Calculated properties

formula, system, method, remark, "lg of the substrate-to-substrate uptake rate ratio, Cu(111) divided by SiO2, T = 150 °C", "lg of the substrate-to-substrate uptake rate ratio, Cu(111) divided by SiO2, T = 250 °C", "lg of the substrate-to-substrate uptake rate ratio, Cu(111) divided by SiO2, T = 350 °C"
bare Cu(111) surface relative to amorphous SiO2 with 4.1 OH nm⁻², "initial uptake of (cyclopentadienyl)tris(dimethylamido)hafnium after the inhibitor trimethoxy(phenyl)silane (100 Pa; a layer with a one-molecule gap in each cell wherever it stays), precursor gas at 10 Pa", transition-state theory on optB88-vdW//r²SCAN+rVV10 (no better than guessing on published processes), "r2SCAN+rVV10 missed its lab check on sticking probabilities; first steps on ideal surfaces, not a film's selectivity; one patch of a glass that a learned potential made; the slab has a lower form; this approach missed its lab check on selectivity; uptake on Cu(111) may be too high", -0.1, -0.8, -1.6